Relaxed structures from a DFT study of CH3CC adsorbed on Al-terminated D023-ZrAl3(110)

They can include metastable forms and reference structures, such as a clean host or a free molecule. Learned potentials proposed many of the starting structures, and made any amorphous part.

A slab (Al66C3H3Zr18), relaxed in rev-vdW-DF2 with the first 48 atoms held:
90
Lattice="12.1265 0 0 -0.2084 12.1247 0 0 0 25" pbc="T T F"
Al 6.063 0 6
Al 0.993 1.01 6
Al 8.05 2.021 6
Al 2.979 3.031 6
Al 10.036 4.042 6
Al 4.966 5.052 6
Al -0.104 6.062 6
Al 6.952 7.073 6
Al 1.882 8.083 6
Al 8.938 9.094 6
Al 3.869 10.104 6
Al 10.925 11.114 6
Al 3.529 0.505 7.417
Zr 10.662 1.439 7.417
Zr 5.437 2.602 7.417
Al 0.444 3.537 7.417
Al 7.502 4.546 7.417
Zr 2.508 5.481 7.417
Zr 9.41 6.644 7.417
Al 4.416 7.579 7.417
Al 11.474 8.588 7.417
Zr 6.481 9.523 7.417
Zr 1.256 10.685 7.417
Al 8.389 11.62 7.417
Al 6.063 0 8.834
Al 0.993 1.01 8.834
Al 8.05 2.021 8.834
Al 2.979 3.031 8.834
Al 10.036 4.042 8.834
Al 4.966 5.052 8.834
Al -0.104 6.062 8.834
Al 6.952 7.073 8.834
Al 1.882 8.083 8.834
Al 8.938 9.094 8.834
Al 3.869 10.104 8.834
Al 10.925 11.114 8.834
Zr 3.451 0.581 10.25
Al 10.584 1.516 10.25
Al 5.515 2.525 10.25
Zr 0.522 3.46 10.25
Zr 7.423 4.623 10.25
Al 2.43 5.558 10.25
Al 9.488 6.567 10.25
Zr 4.495 7.502 10.25
Zr 11.396 8.665 10.25
Al 6.403 9.599 10.25
Al 1.334 10.608 10.25
Zr 8.467 11.543 10.25
Al 6.071 0.004 11.629
Al 8.046 2.013 11.629
Al 10.028 4.044 11.592
Al -0.098 6.064 11.588
Al 1.88 8.077 11.588
Al 3.866 10.111 11.592
Al 1.007 1.018 11.722
Al 2.972 3.004 11.712
Al 4.993 5.06 11.712
Al 6.945 7.059 11.722
Al 8.952 9.114 11.718
Al 10.905 11.101 11.718
Zr 9.445 6.661 13.041
Zr 1.24 10.65 13.041
Zr 10.653 1.446 13.051
Zr 2.546 5.444 13.08
Zr 6.474 9.531 13.051
Zr 5.448 2.592 13.157
Al 3.46 0.485 13.326
Al 7.52 4.615 13.325
Al 8.442 11.569 13.349
Al 0.502 3.459 13.378
Al 4.495 7.522 13.378
Al 11.408 8.653 13.445
Al 10.078 4.088 14.25
Al -0.074 6.06 14.245
Al 1.885 8.053 14.245
Al 3.822 10.061 14.25
Al 8.191 2.081 14.356
Al 5.797 11.983 14.356
Al 1.002 0.995 14.535
Al 2.955 2.977 14.54
Al 5.02 5.077 14.54
Al 6.968 7.064 14.535
Al 8.943 9.122 14.553
Al 10.896 11.109 14.553
C 6.422 1.633 15.139
C 5.499 2.543 15.531
C 5.134 2.903 16.936
H 4.351 3.674 17.019
H 4.795 1.997 17.47
H 6.035 3.259 17.468

A slab (Al66C3H3Zr18), relaxed in rev-vdW-DF2 with the first 48 atoms held:
90
Lattice="12.1265 0 0 -0.2084 12.1247 0 0 0 25" pbc="T T F"
Al 6.063 0 6
Al 0.993 1.01 6
Al 8.05 2.021 6
Al 2.979 3.031 6
Al 10.036 4.042 6
Al 4.966 5.052 6
Al -0.104 6.062 6
Al 6.952 7.073 6
Al 1.882 8.083 6
Al 8.938 9.094 6
Al 3.869 10.104 6
Al 10.925 11.114 6
Al 3.529 0.505 7.417
Zr 10.662 1.439 7.417
Zr 5.437 2.602 7.417
Al 0.444 3.537 7.417
Al 7.502 4.546 7.417
Zr 2.508 5.481 7.417
Zr 9.41 6.644 7.417
Al 4.416 7.579 7.417
Al 11.474 8.588 7.417
Zr 6.481 9.523 7.417
Zr 1.256 10.685 7.417
Al 8.389 11.62 7.417
Al 6.063 0 8.834
Al 0.993 1.01 8.834
Al 8.05 2.021 8.834
Al 2.979 3.031 8.834
Al 10.036 4.042 8.834
Al 4.966 5.052 8.834
Al -0.104 6.062 8.834
Al 6.952 7.073 8.834
Al 1.882 8.083 8.834
Al 8.938 9.094 8.834
Al 3.869 10.104 8.834
Al 10.925 11.114 8.834
Zr 3.451 0.581 10.25
Al 10.584 1.516 10.25
Al 5.515 2.525 10.25
Zr 0.522 3.46 10.25
Zr 7.423 4.623 10.25
Al 2.43 5.558 10.25
Al 9.488 6.567 10.25
Zr 4.495 7.502 10.25
Zr 11.396 8.665 10.25
Al 6.403 9.599 10.25
Al 1.334 10.608 10.25
Zr 8.467 11.543 10.25
Al 8.052 2.015 11.588
Al 10.035 4.04 11.584
Al 12.018 6.065 11.588
Al 1.877 8.085 11.588
Al 3.868 10.103 11.584
Al 5.858 12.12 11.588
Al 1.006 1.023 11.726
Al 2.967 3.018 11.723
Al 4.978 5.064 11.723
Al 6.942 7.062 11.724
Al 8.957 9.113 11.726
Al 10.915 11.104 11.7
Zr 10.653 1.449 13.044
Zr 9.414 6.634 13.045
Zr 6.471 9.527 13.045
Zr 1.266 10.676 13.044
Zr 5.451 2.586 13.055
Zr 2.492 5.494 13.055
Al 11.398 8.659 13.332
Al 8.461 11.545 13.332
Al 3.472 0.561 13.417
Al 0.502 3.481 13.417
Al 7.441 4.6 13.416
Al 4.471 7.519 13.416
Al 8.057 2.014 14.244
Al 10.035 4.042 14.227
Al 12.011 6.07 14.243
Al 1.875 8.091 14.244
Al 3.869 10.103 14.227
Al 5.863 12.113 14.243
Al 1.009 1.026 14.545
Al 2.971 3.023 14.535
Al 4.97 5.056 14.534
Al 6.929 7.049 14.545
Al 8.865 9.019 14.628
Al 10.98 11.17 14.574
C 9.829 10 16.055
C 10.503 10.686 16.845
H 11.223 0.351 17.855
H 0.156 11.223 17.861
C 11.196 11.391 17.912
H 10.836 11.03 18.889

A slab (Al66C3H3Zr18), relaxed in rev-vdW-DF2 with the first 48 atoms held:
90
Lattice="12.1265 0 0 -0.2084 12.1247 0 0 0 25" pbc="T T F"
Al 6.063 0 6
Al 0.993 1.01 6
Al 8.05 2.021 6
Al 2.979 3.031 6
Al 10.036 4.042 6
Al 4.966 5.052 6
Al -0.104 6.062 6
Al 6.952 7.073 6
Al 1.882 8.083 6
Al 8.938 9.094 6
Al 3.869 10.104 6
Al 10.925 11.114 6
Al 3.529 0.505 7.417
Zr 10.662 1.439 7.417
Zr 5.437 2.602 7.417
Al 0.444 3.537 7.417
Al 7.502 4.546 7.417
Zr 2.508 5.481 7.417
Zr 9.41 6.644 7.417
Al 4.416 7.579 7.417
Al 11.474 8.588 7.417
Zr 6.481 9.523 7.417
Zr 1.256 10.685 7.417
Al 8.389 11.62 7.417
Al 6.063 0 8.834
Al 0.993 1.01 8.834
Al 8.05 2.021 8.834
Al 2.979 3.031 8.834
Al 10.036 4.042 8.834
Al 4.966 5.052 8.834
Al -0.104 6.062 8.834
Al 6.952 7.073 8.834
Al 1.882 8.083 8.834
Al 8.938 9.094 8.834
Al 3.869 10.104 8.834
Al 10.925 11.114 8.834
Zr 3.451 0.581 10.25
Al 10.584 1.516 10.25
Al 5.515 2.525 10.25
Zr 0.522 3.46 10.25
Zr 7.423 4.623 10.25
Al 2.43 5.558 10.25
Al 9.488 6.567 10.25
Zr 4.495 7.502 10.25
Zr 11.396 8.665 10.25
Al 6.403 9.599 10.25
Al 1.334 10.608 10.25
Zr 8.467 11.543 10.25
Al 6.066 0.001 11.584
Al 8.057 2.028 11.585
Al 10.039 4.037 11.589
Al 12.011 6.067 11.567
Al 3.874 10.093 11.551
Al 1.008 1.015 11.715
Al 2.962 3.017 11.722
Al 4.971 5.062 11.722
Al 6.937 7.054 11.715
Al 1.882 8.096 11.66
Al 8.949 9.097 11.698
Al 10.917 11.096 11.736
Zr 5.454 2.591 13.05
Zr 9.402 6.612 13.048
Zr 6.484 9.533 13.032
Zr 10.668 1.43 13.073
Zr 2.474 5.505 13.059
Zr 1.293 10.663 13.088
Al 11.414 8.535 13.235
Al 0.49 3.486 13.342
Al 7.431 4.598 13.408
Al 4.499 7.528 13.37
Al 8.457 11.53 13.386
Al 3.455 0.607 13.461
Al 6.084 0.009 14.232
Al 8.053 2.002 14.241
Al 10.015 4.012 14.243
Al 11.986 5.966 14.239
Al 3.939 10.149 14.165
Al 0.974 1.111 14.533
Al 2.969 3.07 14.538
Al 4.969 5.062 14.548
Al 6.935 7.055 14.544
Al 2.027 7.923 14.464
Al 8.917 9.064 14.502
Al 10.885 11.165 14.677
C 0.096 9.663 14.786
C 1.19 9.339 15.55
C 1.518 9.977 16.868
H 1.172 11.026 16.914
H 2.593 9.95 17.102
H 0.997 9.421 17.668

A slab (Al66C3H3Zr18), relaxed in rev-vdW-DF2 with the first 48 atoms held:
90
Lattice="12.1265 0 0 -0.2084 12.1247 0 0 0 25" pbc="T T F"
Al 6.063 0 6
Al 0.993 1.01 6
Al 8.05 2.021 6
Al 2.979 3.031 6
Al 10.036 4.042 6
Al 4.966 5.052 6
Al -0.104 6.062 6
Al 6.952 7.073 6
Al 1.882 8.083 6
Al 8.938 9.094 6
Al 3.869 10.104 6
Al 10.925 11.114 6
Al 3.529 0.505 7.417
Zr 10.662 1.439 7.417
Zr 5.437 2.602 7.417
Al 0.444 3.537 7.417
Al 7.502 4.546 7.417
Zr 2.508 5.481 7.417
Zr 9.41 6.644 7.417
Al 4.416 7.579 7.417
Al 11.474 8.588 7.417
Zr 6.481 9.523 7.417
Zr 1.256 10.685 7.417
Al 8.389 11.62 7.417
Al 6.063 0 8.834
Al 0.993 1.01 8.834
Al 8.05 2.021 8.834
Al 2.979 3.031 8.834
Al 10.036 4.042 8.834
Al 4.966 5.052 8.834
Al -0.104 6.062 8.834
Al 6.952 7.073 8.834
Al 1.882 8.083 8.834
Al 8.938 9.094 8.834
Al 3.869 10.104 8.834
Al 10.925 11.114 8.834
Zr 3.451 0.581 10.25
Al 10.584 1.516 10.25
Al 5.515 2.525 10.25
Zr 0.522 3.46 10.25
Zr 7.423 4.623 10.25
Al 2.43 5.558 10.25
Al 9.488 6.567 10.25
Zr 4.495 7.502 10.25
Zr 11.396 8.665 10.25
Al 6.403 9.599 10.25
Al 1.334 10.608 10.25
Zr 8.467 11.543 10.25
Al 8.051 1.991 11.581
Al 10.052 4.05 11.645
Al -0.086 6.063 11.571
Al 1.892 8.078 11.591
Al 3.872 10.103 11.588
Al 5.854 12.114 11.583
Al 0.995 1.021 11.729
Al 2.955 3.018 11.721
Al 4.992 5.05 11.723
Al 6.923 7.077 11.698
Al 8.961 9.096 11.727
Al 10.905 11.108 11.732
Zr 5.414 2.521 13.012
Zr 1.276 10.659 13.046
Zr 10.632 1.487 13.085
Al 7.463 4.38 13.084
Zr 2.553 5.473 13.092
Zr 9.354 6.579 13.139
Zr 6.495 9.519 13.075
Al 3.451 0.535 13.408
Al 4.513 7.486 13.353
Al 11.418 8.65 13.421
Al 8.45 11.591 13.356
Al 0.511 3.489 13.459
Al -0.054 6.054 14.219
Al 1.898 8.083 14.246
Al 3.874 10.083 14.248
Al 5.838 12.094 14.238
Al 7.994 1.969 14.271
Al 9.952 4.086 14.409
Al 0.993 1.017 14.547
Al 8.996 9.214 14.544
Al 10.935 11.131 14.534
Al 2.998 2.985 14.557
Al 5.122 4.963 14.569
C 8.143 5.577 14.675
Al 7.001 7.357 14.759
C 6.969 5.474 15.516
H 7.174 3.859 16.931
C 7.074 4.962 16.936
H 7.969 5.369 17.44
H 6.186 5.211 17.537

A slab (Al66C3H3Zr18), relaxed in rev-vdW-DF2 with the first 48 atoms held:
90
Lattice="12.1265 0 0 -0.2084 12.1247 0 0 0 25" pbc="T T F"
Al 6.063 0 6
Al 0.993 1.01 6
Al 8.05 2.021 6
Al 2.979 3.031 6
Al 10.036 4.042 6
Al 4.966 5.052 6
Al -0.104 6.062 6
Al 6.952 7.073 6
Al 1.882 8.083 6
Al 8.938 9.094 6
Al 3.869 10.104 6
Al 10.925 11.114 6
Al 3.529 0.505 7.417
Zr 10.662 1.439 7.417
Zr 5.437 2.602 7.417
Al 0.444 3.537 7.417
Al 7.502 4.546 7.417
Zr 2.508 5.481 7.417
Zr 9.41 6.644 7.417
Al 4.416 7.579 7.417
Al 11.474 8.588 7.417
Zr 6.481 9.523 7.417
Zr 1.256 10.685 7.417
Al 8.389 11.62 7.417
Al 6.063 0 8.834
Al 0.993 1.01 8.834
Al 8.05 2.021 8.834
Al 2.979 3.031 8.834
Al 10.036 4.042 8.834
Al 4.966 5.052 8.834
Al -0.104 6.062 8.834
Al 6.952 7.073 8.834
Al 1.882 8.083 8.834
Al 8.938 9.094 8.834
Al 3.869 10.104 8.834
Al 10.925 11.114 8.834
Zr 3.451 0.581 10.25
Al 10.584 1.516 10.25
Al 5.515 2.525 10.25
Zr 0.522 3.46 10.25
Zr 7.423 4.623 10.25
Al 2.43 5.558 10.25
Al 9.488 6.567 10.25
Zr 4.495 7.502 10.25
Zr 11.396 8.665 10.25
Al 6.403 9.599 10.25
Al 1.334 10.608 10.25
Zr 8.467 11.543 10.25
Al 6.067 0.002 11.593
Al 8.066 2.011 11.589
Al 10.046 4.025 11.589
Al 12.021 6.059 11.593
Al 1.877 8.084 11.587
Al 3.867 10.109 11.587
Al 1.011 1.034 11.697
Al 2.978 3.029 11.735
Al 4.983 5.068 11.717
Al 6.936 7.056 11.717
Al 8.94 9.095 11.735
Al 10.901 11.096 11.697
Zr 5.495 2.6 13.034
Zr 2.506 5.531 13.037
Zr 9.413 6.586 13.033
Zr 6.431 9.524 13.037
Al 3.593 0.545 13.272
Zr 10.764 1.34 13.25
Al 0.496 3.568 13.29
Al 11.435 8.523 13.272
Zr 1.155 10.785 13.256
Al 8.359 11.567 13.289
Al 7.461 4.586 13.41
Al 4.46 7.535 13.421
Al 6.075 0 14.279
Al 8.067 2.014 14.255
Al 10.043 4.024 14.255
Al -0.104 6.05 14.279
Al 1.879 8.089 14.264
Al 3.863 10.107 14.264
Al 1.322 1.341 14.532
Al 5.003 5.082 14.536
Al 6.923 7.035 14.536
Al 10.6 10.78 14.532
Al 3.111 3.154 14.568
Al 8.818 8.96 14.568
C 0.111 11.81 14.918
C 11.506 0.608 15.394
C 11.152 0.956 16.82
H 10.076 0.799 16.996
H 11.342 2.025 17.011
H 11.726 0.356 17.546
